Computed values

Nb5B6 (space group Cmmm, no. 65), -0.8% biaxial strain in the (100) plane / PBEsol / calculated electronic band gap 0.0 eV
aluminum nitride (AlN) (space group Fmm2, no. 42) / HSE06 / calculated electronic band gap 2.4 eV; vs observed: AlN (hexagonal): band gap = 6.2 eV (300 K, direct)
Ga4B3N6P (space group R3m, no. 160) / LDA / calculated electronic band gap 1.0 eV
C2H12In2N2 (space group P21/c) / r2SCAN+D4+SOC / calculated electronic band gap 4.4 eV
Ca2Sc2O5 (space group P4/mmm) / r2SCAN+rVV10 / calculated electronic band gap 2.7 eV
Rh3MnAs4 (space group Pm) / HSE06 / calculated electronic band gap 0.0 eV
Hg4ZnSeTe4 (space group I-4m2, no. 119) / HSE06 / calculated electronic band gap 0.3 eV
Ba3SrPd4Te4 (space group C2, no. 5), -0.75% biaxial strain in the (010) plane / LDA / calculated electronic band gap 0.3 eV